Computed values

At the DD-PBE0 on HSE06 geometries level, W on Hf's site in HfO2 in Pca21 (charge -2, spin 1, about C1 symmetry, nucleus: W with 6 O at 2.09 to 2.32 Å and 1 Hf at 2.88 Å, part of the defect and with the most spin) (remark: transition-metal guests' couplings missed their lab check; this charge is never the stable one; the electron may be partly the host's own; the orbital term is left out, and may be large; the isotropic part lacks core polarization) shows an axial ¹⁸³W hyperfine coupling b (A∥ = a + 2b) of 7.32 MHz.